First-principles data

Formula & Space group & Theory & Formation energy per atom [eV/atom] \\
\hline
tetragonal FeNdSi₃ & No. 107 & PBEsol & -0.69 \\
BaMgCd & P-6m2 & PBEsol & -0.18 \\